First-principles data

[LDA] Ti₄RuCu (space group P4/mmm, No. 123): D(E) averaged from about 0.2 eV below to about 0.2 eV above EF = 0.777 states/eV per atom
[MACE-MPA-0 (machine-learned potential)] CaMg2Zn3 (space group P4/mmm) (remark: without LO-TO splitting): highest optical phonon frequency at Γ = 196 cm^-1
[PBEsol] BaMgZn (space group P4/nmm, No. 129), fixed BaMgAu cell: phonon-limited basal-plane resistivity at 300 K = 25.01 μΩ·cm, electron-phonon coupling constant λ = 0.445, electron mean free path (EMFP) at 300 K = 5.274 nm
[r2SCAN+D3(BJ)] Al3GaN4 (space group P-43m) (remark: doubtful: it includes the strain energy of another functional's geometry): excess enthalpy over a mechanical mixture of F4̄3m AlN and F4̄3m GaN = -0.093 meV per atom
[HSE12+SOC] hexagonal tungsten carbide (space group P6̄m2, No. 187), +2.4% [0001] uniaxial strain (remark: without LO-TO splitting): highest optical phonon frequency at Γ = 635 cm^-1
[PBEsol] GaSb2BAs4 (space group P3m1), on the lattice of GaAl2BAs4: lowest optical-branch frequency at the BZ center (negative for an imaginary mode) = -63.15 cm^-1
[HSE06] InGa3SbAs3 (space group Amm2): calculated smallest valence-to-conduction band gap at the same k-point = 0.667 eV
[SCAN+rVV10] ordered Al₀.₇₅Ga₀.₂₅O (space group P1, No. 1), uniaxially strained by +2.4% along [001], zero transverse strain: energy relative to the unstrained structure = 4.862 meV per atom, uniaxial stress (tension positive) = 4.606 GPa